Computed values

| Compound | Symmetry | Case | Theory | Ionization energy [eV] |
|---|---|---|---|---|
| AgZrO5As(100) slab | C2/c | terminated by O over O and AgZrOAs, from the bulk band edges | HSE06 hybrid DFT | 7.39 |